Si at the bcc W Σ5 (310)[001] symmetric tilt GB, most compressed W substitutional site, solute coverage 1/0.79 nm⁻²; r²SCAN (remark: this method missed its lab check); energy of the segregated solute minus that of the solute on a substitutional site in bulk W: -0.01 eV